Calculated properties

## Pb2BiTaO6 in P4/mmm
DFT-r2SCAN results
E_form: -1.6 eV per atom

## Re2WTaTe8 in Pm
optB88-vdW results
E_form: 0.0 eV per atom

## In5GaAl2P6Sb2 in Pm
WC results
remark: doubtful: it includes the strain energy of another functional's geometry
E_form: -0.2 eV per atom

## PtWSe4 in P2/m
rev-vdW-DF2 results
E_form: -0.2 eV per atom

## Li3InGa2S6, two-dimensional (2D) nanosheet
PET-OMat-S (machine-learned potential) results
E_form: -0.8 eV per atom

## SnCSi2Te8 in P3m1
PBE+D3(BJ) results
remark: doubtful: it includes the strain energy of another functional's geometry
E_form: 0.8 eV per atom

## Sc3InAlN5 in Cm
DFT-PBE results
E_form: -1.2 eV per atom

## CrTiVN3 in P-3m1
PET-OMat-S (machine-learned potential) results
E_form: -1.1 eV per atom

## SbVCl4I4 in Pmmm
PBE+D3(BJ) results
E_form: -0.8 eV per atom

## 3C-SiC in F-43m
revPBE results
E_form: -0.2 eV per atom
lab value: formation enthalpy -64 kJ/mol (3C)

## SbTaAs2I2 in P-6m2
PBE+D3(BJ) results
E_form: -0.1 eV per atom

## Pt2Si3C3Sn2 in R3m
DFT-r2SCAN results
remark: doubtful: it includes the strain energy of another functional's geometry
E_form: 0.1 eV per atom

## ordered CdS0.25Se0.75 in Pmm2
rev-vdW-DF2 results
E_form: -0.4 eV per atom

## CuPt-ordered InAs0.5Sb0.5 in R3m
DFT-PBE results
E_form: -0.2 eV per atom

## Zr2CoP2 in P63/mmc
DFT-PBE results
E_form: -1.2 eV per atom

## Bi2RuFeO6 in R3
DFT-r2SCAN results
remark: doubtful: it includes the strain energy of another functional's geometry
E_form: -1.3 eV per atom